DFT results

| crystal | symmetry | system | method | remark | result |
|---|---|---|---|---|---|
| diamond cubic Si | Fd-3m, No. 227 | pair made of a C substitutional and the Cr interstitial, charge 0, Cs symmetry, local vibrational mode: the 2nd highest of 2 found about its light atoms | HSE06 at r2SCAN's lattice | further local modes may be missing | harmonic vibrational frequency (64-site supercell, single k-point) 664 cm-1 |
| α-cristobalite SiO2(101) surface with 4.9 single silanol groups per nm² | - | band of the symmetric C-H stretch of CH3 bonded to C (one mode per cell) at the reacting site after the step O-H* + Ru(EtCp)(dmpd) → O-Ru(EtCp)* + Hdmpd (dmpd = 2,4-dimethylpentadienyl), simulation cell of 1.6 nm² | rev-vdW-DF2 | such values missed their lab check in r2SCAN+rVV10; the product may have lower forms | harmonic vibrational wavenumber ν̃ 2944 cm-1 |